According to DFT (r2SCAN), anticotunnite Li2O (ε_biax = +2.4% in the (001) plane) has a largest Li–ligand distance in the first coordination shell of 2.139 Å and a strain perpendicular to the (001) plane of -1.235 %.

According to DFT (r2SCAN), Li2ThSnSe4 [P2/m, #10] (ε_biax = -2% in the (001) plane) has a largest Li–ligand distance in the first coordination shell of 2.923 Å and a strain perpendicular to the (001) plane of 1.238 %.

At the DFT (r2SCAN) level, Ta2Li [P21/m, #11] (under 5 GPa) shows a largest Li–ligand distance in the first coordination shell of 3.400 Å and a relative volume change of -6.561 %.

At the DFT (r2SCAN) level, LiC2HO2 [P-1, #2] ([100] axis strained uniaxially by +3%) shows a largest Li–ligand distance in the first coordination shell of 2.005 Å and a mean transverse normal strain of -0.673 %.

According to HSE06+D3, LiYCl4 [C2/m] (+2% uniaxial strain along [010]) has a largest Li–ligand distance in the first coordination shell of 2.649 Å and a mean transverse normal strain of -0.542 %.